Calculated properties

When a surface W atom (bonded to H and 10 W, and to Al of the adsorbate; level with the adsorbate-free surface's top heavy atom) beside the adsorbed product of the step AlHMe2 → AlMe2* + H* on uncovered (110) face of tungsten (surface coverage 0.88 nm⁻²) is calculated with r²SCAN+rVV10 (remark: the product may have lower forms), the bonded W–H distance is 2.04 Å, the d_min(W–W) is 2.69 Å, the upper end of the W–W bond-length range is 3.24 Å and the distance from surface W to the bonded Al atom of the adsorbate is 3.20 Å.